Computed values

[r²SCAN] Ni2O5Sr3 (Immm): mean density of states in a window of roughly ±0.2 eV centred on EF = 0.238 states/eV per atom, electron spin polarization in an energy window around EF = -39.27 %, largest atomic spin magnetic moment = 0.388 Bohr magnetons